Computed values

Hf₃Zr₃S₂Se₁₀ [No. 8] by HSE06+D3 -> calculated band gap 1.17 eV
TaVWSi₆ [No. 42] by PET-OMAD-S (machine-learned potential) -> formation energy -0.48 eV per atom
Sc₆Zr₂O [No. 12] by GGA-PBEsol (remark: without LO-TO splitting) -> highest zone-center phonon frequency 456 cm⁻¹
Rb₂NaHgF₆ [No. 87] by PET-MAD-S 1.6 (machine-learned potential) -> bulk modulus 42 GPa
Y₃Ag₂Al [No. 164], (101̄0) surface, film 13.1 angstroms in thickness by r²SCAN -> surface energy 1.18 J/m²
Nb2CSTe [P3m1], sheet, 3 layers by HISS (remark: doubtful) -> work function 5.93 eV
Li2PtBr6 [P-31m], sheet, 3 layers by mBEEF -> electron affinity 5.28 eV
Ag2SiSeTe2 [Cmc21] by PET-MAD-S 1.6 (machine-learned potential) -> formation energy -0.15 eV per atom
ZnTa₂N₄ [No. 227], neutral missing Ta atom, 28-atom host supercell by vdW-DF-cx (remark: doubtful: the moment doesn't fit the electron count, so bands are partly filled on this k-mesh) -> net spin moment of the cell 1.216 μB, largest spin moment on one atom 0.178 μB
Zr₅RhZn₄ [No. 123], (110) surface, film 9.4 angstroms in thickness by GGA-PBEsol -> surface energy 1.85 J/m²
LaPd₅Al₂ [No. 139], (100) surface, film 6.2 angstroms in thickness by GGA-PBEsol (remark: doubtful) -> density of states within about 0.2 eV of the Fermi level 0.358 states/eV per atom
NbRh₄Al₅ [No. 123] by r²SCAN -> volume 13.9 Å³ per atom
In₂GaAlSb₄ [No. 38], Mg substitutional on In, 1 of 8 replaced by GGA-PBEsol -> calculated gap between filled and empty levels 0.000 eV
ScTa₃Nb₅ [No. 44] by PET-OMAD-S (machine-learned potential) -> transverse speed of sound in a polycrystal 1.282 km/s, elastic Debye temperature 165.6 K
Sr2Pt3Sn [R-3m], La substituting for Sr, 1 in 8 by LDA -> density of states within about 0.4 eV of the Fermi level 0.472 states/eV per atom
NbN [No. 109], (110) surface, film 7.1 angstroms in thickness by HSE -> calculated band gap 0.52 eV [observed: bulk NbN (phase not stated): band gap 0 eV (a metal, no gap)]
Sc₂RuNi [No. 123] by PET-OMat-S (machine-learned potential) -> bulk modulus 118 GPa
Ag3PTe4 [Pmn21], (100) surface, 4.3 Å film by HSE -> electron affinity 3.82 eV
MnPt₃O₈ [No. 166], sheet, 2 monolayers by rVV10 (remark: not the ground state) -> electron affinity 6.40 eV
Rb₂SrZn₂Se₂S₂ [No. 8] by LDA -> mean electron effective mass 0.22 electron masses
Cu2SnTe3 [Imm2], (010) surface, 19.3 Å film by LDA (remark: doubtful: it includes the strain energy of another functional's geometry) -> surface energy 0.42 J/m²
Pd₃Cu₁₃ [No. 38], neutral Pd antisite on the Cu site (site 6 of 7), Pd-rich environment, 32 atoms per supercell by SevenNet-0 (machine-learned potential) -> formation energy -0.23 eV
Zn₃In₂Se₆ [No. 146], Pb substitutional on In (site 2 of 2), 1 of 6 replaced by r²SCAN -> lattice constant a 7.027 Å, lattice constant c 20.09 Å, mean distance from the doped site to its 4 nearest neighbours 2.787 Å, change in volume per atom 1.119 %
SrBi2O4 [C2/m], Ca substituting for Sr, 1 in 4 by vdW-DF2 (remark: doubtful: it includes the strain energy of another functional's geometry) -> substitution energy 0.21 eV